Computed values

Q: What does DFT-HSE06 give for Zn4S2SeTe (R3m)?
A: The computed VBM–CBM gap is 0.00 eV.

Task: estimate the PBEsol+DMFT result for MgRuGa (I4mm).
Answer: computed VBM–CBM gap 0.00 eV

Task: estimate the GW (G0W0@HSE06) result for PdYP (F-43m).
Answer: computed VBM–CBM gap 1.04 eV

Task: estimate the DFT (LDA) result for PtTaSe3Te (Cm) ((100)-plane biaxial strain: -3.6%).
Answer: computed VBM–CBM gap 0.00 eV

Task: estimate the DFT-HSE06 result for LiHf4InC2 (P-6m2).
Answer: computed VBM–CBM gap 0.00 eV

Task: estimate the HSE06+D3 result for 2H-WSe2 (P63/mmc) (+3.6% shear strain between [11-20] and [1-100]).
Answer: computed VBM–CBM gap 1.51 eV
Experiment gives unstrained WSe2 (P63/mmc) a band gap of 1.2 eV (indirect).

Q: What does vdW-DF give for AuV5 (Cmmm)?
A: The computed VBM–CBM gap is 0.00 eV.

Task: estimate the HSE12s result for Ga3La (Pmmn).
Answer: computed VBM–CBM gap 0.00 eV